LuNi2Ge2 (I4/mmm) by r²SCAN+rVV10 -> volume 15.2 Å³/atom
(11-1)-oriented monoclinic Gd2Mo3O12 surface by band alignment (HSE06, as a correction to r²SCAN) (remark: about 0.7 eV more on a face of like energy) -> barrier for electrons from GaAs by HSE06 -0.93 eV, limiting barrier from GaAs by HSE06 at the most stable face -0.93 eV
Pd5Al6 (P-3m1) by r²SCAN -> bulk modulus 153 GPa
ZrTi2N (Cmmm) by r²SCAN -> calculated band gap 0.00 eV
La3YTi4O14 (R-3m) by HSE -> energy of formation -3.44 eV/atom
Sc8As4Se3 (C2/m) by r²SCAN+rVV10 -> bulk modulus 84 GPa
(110)-oriented NbRe surface (Cmmm) by GGA-PBEsol -> surface energy 3.25 J/m2
RbOCN (Ima2) by QSGW with the vertex -> band gap by QSGW with the vertex 8.83 eV, least direct gap by QSGW with the vertex 8.91 eV